ωB97M-V/SMD//B3LYP-D4 predicts that the first intermediate in the aqueous oxidation of the Ge-Si bond of GeH(OH)2-SiH3 (a cluster model of SiGe) by H2O2 with HF (3 further explicit waters, etchant at 1 mol/L, its parts already together, multistep oxidation; at this point: with the bond broken and nothing in its place) has an IAO atomic charge at the Ge centre of 0.52 e and a net atomic charge of the leaving Si from IAO population analysis of 1.08 e.